First-principles data

otherwise clean 2×1-reconstructed Si(001) under an in-plane strain of +3.0%, reaction SiH2Cl* → SiH2* + Cl* (decomposition of an adsorbed fragment; the group's Cl moves to a surface Si atom that is three or more bonds from its site, and its Si atom bonds to a surface Si atom that is two bonds from its site) at the two atoms of one dimer (Si-SiH2Cl and Si-Cl), 2.51 nm² cell
functional: HSE06-D3(BJ)//r2SCAN+rVV10
remark: not checked against measurements; a bare dimer is flat rather than buckled in some state; on this stretched face a flat dimer may be lower; the path was followed in a higher electronic state; the reference surface relaxed to a lower form
energy of reaction: -0.49 eV

titanium disilicide (Fddd), suspended (111)-oriented film, 1.24 nm in thickness,, with a the shortest axis and c the longest, 20 atomic layers, both faces Si-terminated and cut 0.28 Å above the next Si layer, with 4.4 N atoms/nm² adsorbed in an ordered layer on the top face
functional: DFT (r2SCAN)
remark: this method missed its lab check on elements' work functions
work function Φ averaged over both faces: 4.90 eV

reaction HfCpCl3* + SiH3* → HfCpCl2* + SiH3Cl* on Si-terminated HfSi(210) (axes b < c < a)
functional: optB88-vdW//rev-vdW-DF2
remark: the same calculation in rev-vdW-DF2 missed its lab check
activation energy relative to the separately adsorbed reactants: 0.84 eV

SiHI2(ads) → SiI2(ads) + H(ads) on Mo3Si(110) (Si termination, N precoverage 14.8 nm⁻²), 1.35 nm² cell
functional: optB88-vdW//rev-vdW-DF2
remark: not checked against measurements; the surface itself rearranges; the layer rearranges into a lower form than its reference; the layer has a lower arrangement that the search missed; may include a further rebuilding of the surface; the products may have a lower form, or attract
ΔE_rxn (species adsorbed separately): 0.58 eV

pristine W(110), surface W atom (bonded to 10 W, and to S of the adsorbate; level with the adsorbate-free surface's top heavy atom; one of 4 alike) beside reacted COS (split into CO (on W) and S (on W)), coverage 0.88 per nm²
functional: r2SCAN+rVV10
remark: other products may be lower
W-W bond length (min): 2.68 Å
largest bonded W–W distance: 3.32 Å
W–S(ads) bond length: 2.39 Å

H interstitial near the amorphous Al2O3/amorphous Si3N4 interface, 2.3 Å into the amorphous Si3N4 from interface 2, bonded to 1 N at charge +1, bonded to 1 Si at charge -1
functional: TASK
remark: one site in one model; shallow levels aren't counted
stable charge state at the a-Si3N4 VBM: 1 e
stable charge state with the Fermi level at the conduction band minimum of a-Si3N4: -1 e

Ga vacancy near the interface of Si3N4 on polar Al0.25Ga0.75N, 3.9 Å into the Al0.25Ga0.75N from interface 2, the N face, (000-1), of Al0.25Ga0.75N against Si3N4, at a site bonded to 4 N
functional: HISS
remark: one site in one model; a metastable level in HSE06; the defect moves or rebonds away from this site; the same calculation in HSE06 missed its lab check
(+3/+2) charge transition level above the VBM of Al0.25Ga0.75N: 1.54 eV
(+2/+1) charge transition level above the VBM of Al0.25Ga0.75N: 0.70 eV

hafnium(IV) silicate (I41/amd), complex of a phosphorus atom occupying a silicon lattice site and a phosphorus atom occupying a silicon lattice site, charge 0
functional: DFT (r2SCAN)
remark: such values missed their lab check
initial-state O 1s core-level shift (CLS, binding-energy scale) from pristine bulk for one atom in the shell 2.7 Å from the defect center, higher in value of the shell's 2 site classes: 1.03 eV
O 1s binding energy shift relative to defect-free bulk in the initial-state approximation (single atom 3.2 Å from the defect centre): -0.23 eV
Si 2p binding energy shift relative to defect-free bulk in the initial-state approximation (single atom 3.5 Å from the defect centre): -0.05 eV
O 1s binding energy shift relative to defect-free bulk in the initial-state approximation (single atom 3.7 Å from the defect centre): -0.19 eV
initial-state ΔE_B(O 1s), defective minus perfect crystal, for a single atom 4.0 Å from the defect centre (lower signed value of 2 site types there): -0.29 eV
initial-state O 1s core-level shift (CLS, binding-energy scale) from pristine bulk for one atom in the shell 4.0 Å from the defect center, higher in value of the shell's 2 site classes: 0.98 eV

rupture of the Si–N linkage upon H2PO4⁻ attack on Si(NH2)(OH)2–N(SiH3)2 (a molecular model of silicon nitride) in aqueous media, 3 further explicit waters, etchant at 1 mol/L, associative path
functional: r2SCAN-D4/SMD//B3LYP-D4
remark: this method missed its lab check; probably overstates the barrier, as another protonated group would leave first; ωB97M-V's Si-N barriers are far below those from measured etch rates
Δ‡G at 25 °C (greatest increase from the reactants or any preceding local minimum): 34.2 kJ/mol
log10 of the per-bond transition state theory rate in s⁻¹ at 25 °C in 1 M etchant: 6.8

NiAl (Pm-3m), dissolved Re, rich limits set by the pure elements or spontaneous vacancies, ignoring other compounds
functional: optB86b-vdW on r2SCAN geometries
remark: the same calculation in r2SCAN missed its lab check
activation energy for Ni-vacancy-mediated diffusion at equilibrium under Ni-rich conditions, referenced to the most stable site: 4.50 eV
activation energy for Ni-vacancy-mediated diffusion at equilibrium under Al-rich conditions, referenced to the most stable site: 3.34 eV

scandium and phosphorus co-doped HfO2, antipolar orthorhombic phase (Pbca), at 6.25% and 6.25% of cation sites, respectively, stress-free, one quasi-random Hf28Sc2P2O64 cell
functional: HSE06 on r2SCAN+rVV10 geometries
remark: not checked against measurements
calculated E_g (counting any defect levels): 5.5 eV

gaseous BaI, name: barium monoiodide
functional: binary-encounter-Bethe (BEB) theory on G0W0 levels//ωB97X-D3(BJ)
remark: not checked against measurements; too low, as an outer core shell is left out
electron kinetic energy at the ionisation cross-section peak (E_peak): 36 eV

abstraction reaction B(CH3)3 + CH3 → B(CH2)(CH3)2 + CH4 in the gas phase
functional: CCSD(T)//ωB97X-D3(BJ)
remark: the same calculation in ωB97M-V missed its lab check on activation energies
298 K activation enthalpy for the doublet channel measured from the separated-reactant asymptote: 40.5 kJ/mol

amorphous Ga2O3 (a-Ga2O3), O vacancy holding one H (charge 0; as H on metal; the missing O was bonded to 3 Ga; nearest metals Ga at 1.9 Å, Ga at 2.1 Å, Ga at 2.3 Å, Ga at 3.1 Å and Ga at 3.1 Å)
functional: hybrid DFT (HSE06)
remark: not checked against measurements; a learned potential made the glass
ΔE vs. the mean of the q+1 and q−1 charge states (state q never stable if ΔE > 0): 0.62 eV

antipolar orthorhombic (Pbca) HfO2 with Y on 12.5% of the cation sites and compensating vacancies on 3.12% of the O sites, clamped to the polar phase's (111) plane at +2% biaxial strain, in its own lowest orientation, one quasi-random Hf28Y4O62 cell
functional: r2SCAN+rVV10
remark: not checked against measurements
shortest lattice parameter of the pseudocubic cell: 5.090 Å
intermediate edge length of the pseudocubic cell: 5.149 Å
largest of the three pseudocubic cell lengths: 5.258 Å

CH2(a) → CH(a) + H(a) on the Rh(100) facet
functional: r2SCAN+rVV10//rev-vdW-DF2
remark: not checked against measurements
ΔE_rxn (species adsorbed separately): -0.81 eV

an adatom of Hf on free-standing monolayer 1T-HfS2
functional: hybrid DFT (HSE06)
remark: a further charge may be stable
maximum stable charge state: 2 e
smallest stable q (signed): -1 e

W-doped anatase TiO2 (2 W on Ti sites and 1 Ti vacancy per 16 formula units), lowest arrangement found, stress-free
functional: r2SCAN+rVV10
remark: this method missed its lab check; these methods wrongly put other TiO2 phases below rutile
ΔE_tot w.r.t. the rutile-type phase: 30.2 meV per formula unit

H/Ge(111) at a coverage of one H on every top-layer Ge atom, etch step (*Ge)SiH3 + HF(g) → *GeH + SiH3F(g) (HF breaking the last Si-Ge back bond), 1.25 nm² cell
functional: r2SCAN+rVV10
Δμ_z per cell (TS − initial surface, z pointing out of the surface): -0.13 e Å
Hirshfeld (stockholder) charge of the reacting germanium atom in the activated complex: 0.01 e
Hirshfeld (stockholder) charge of the reacting silicon atom in the activated complex: 0.29 e
Hirshfeld (stockholder) charge of the reacting fluorine atom in the activated complex: -0.17 e
Hirshfeld (stockholder) charge of the reacting hydrogen atom in the activated complex: 0.04 e
Δμ_⊥ per cell (outward positive, post-step minus pre-step surface, any gas product gone): -0.01 e Å

amorphous In-Ga-Zn oxide (In:Ga:Zn = 4:1:1), O atom (bonded to 2 In, 1 Ga and 1 Zn at 1.89 to 2.35 Å), defect-free, quenched sample 5
functional: LAK on r2SCAN geometries
remark: such values missed their lab check; a learned potential made the glass
oxygen-17 quadrupolar coupling C_Q: -1.23 MHz

reaction Al(N(CH3)2)(iPr-amd)* → Al(N(CH3)2)* + iPr-amd* on Al/Cu-terminated θ-CuAl2(101), iPr-amd: N,N'-diisopropylacetamidinate
functional: RPBE//rev-vdW-DF2
remark: this method puts whole depositions too far uphill
ΔE_rxn (species adsorbed separately): 0.91 eV

zinc-blende Si0.5Ge0.5, complex of an antimony atom occupying a silicon lattice site and oxygen at an interstitial site, an ordered alloy, charge -1, Cs symmetry
functional: HSE06 at r2SCAN's lattice
⟨d(O–Si)⟩ (defect O, 2 neighbors, 64-site cell, 1 k-point): 1.743 Å

Ni2Al3 (P-3m1), I trapped at a vacancy of Ni, I next to 4 Ni and 5 Al, one Al atom moved from its own site to a site of Ni, including the vacancy's formation, I taken from I2 gas, removed Ni referred to the pure element
functional: PBEsol on rescaled r2SCAN geometries
remark: not checked against measurements
heat of solution without zero-point correction: 4.59 eV
E_sol incl. r2SCAN ZPE: 4.61 eV

titanium (P63/mmc), Mn substituting for Ti at the unstable stacking fault for 1/3[-12-10] slip on (10-10)
functional: DFT (r2SCAN)
remark: not checked against measurements; this method probably overstates the magnetism
E_seg at the site nearest the fault plane, negative for binding: -0.077 eV
minimum segregation energy among sites near the fault, negative if attractive: -0.085 eV